Computed values

According to r²SCAN, CoNiAl$_{2}$ [P4/mmm] has a net magnetic moment μ of 0.18 μ_B/atom.
At the PBE+U level, EuMnS$_{2}$ [Pnma] shows a net magnetic moment μ of 0.00 μ_B/atom.
At the PBEsol level, W$_{2}$Rh$_{3}$Co$_{3}$ [Amm2] shows a net magnetic moment μ of 0.19 μ_B/atom.
According to revPBE, Pb$_{2}$TiMnO$_{6}$ [P4/mmm] has a net magnetic moment μ of 0.30 μ_B/atom.
Measurements on Fe (bct, I4/mmm) find a saturation moment per atom of 2.2 μB (40 K, 0.8 nm film on MgO(001), Au capped, polarised neutron reflection). According to PBE, iron [I4/mmm] (under uniaxial strain of +1.6% in the [100] direction, other dimensions fixed) has a net magnetic moment μ of 0.00 μ_B/atom.
At the PBE level, La2TiVO6 [P4/mmm] shows a net magnetic moment μ of 0.17 μ_B/atom.
As measured, Fe0.625Ni0.375 (alloy) has a saturation moment per atom of 1.914 μB (2 K, mean moment, mainly fcc). According to PBE, Fe5Ni3 [Im-3m] has a net magnetic moment μ of 1.95 μ_B/atom.
According to PBE, Co$_{3}$In$_{2}$ [R$\bar{3}$m] has a net magnetic moment μ of 0.75 μ_B/atom.
At the RPBE level, Ti$_{2}$Hf$_{2}$VN$_{5}$ [I4mm] shows a net magnetic moment μ of 0.07 μ_B/atom.
According to RPBE, CdMnSe$_{2}$ [I$\bar{4}$2d] has a net magnetic moment μ of 0.00 μ_B/atom.
At the rev-vdW-DF2 level, La$_{2}$RuAlO$_{6}$ [P4/mmm] (at 6 GPa) shows a net magnetic moment μ of 0.02 μ_B/atom.
According to PBEsol, CaTiCd4Sb4 [P2/m] has a net magnetic moment μ of 0.18 μ_B/atom.